First-principles data

| formula | system | method | remark | surface segregation energy from a substitutional site in bulk Cu, solute left at its as-cleaved site (negative if bound) [eV] |
|---|---|---|---|---|
| Ta at the Σ3 (112)[1-10] symmetric tilt grain boundary in fcc Cu | one solute atom per 0.63 nm² | r2SCAN meta-GGA | not checked against measurements | 0.43 |